Computed values

Sc<sub>2</sub>AlB<sub>2</sub> (Cmmm, no. 65); r²SCAN; elastic constant (C44): 153 GPa; elastic constant (C55): 153 GPa; elastic constant (C66): 151 GPa
VFeCoRh (I-4m2, no. 119); r²SCAN; elastic constant (C11): 245 GPa; elastic constant (C12): 183 GPa; elastic constant (C13): 151 GPa; elastic constant (C33): 215 GPa; elastic constant (C44): 109 GPa; elastic constant (C66): 156 GPa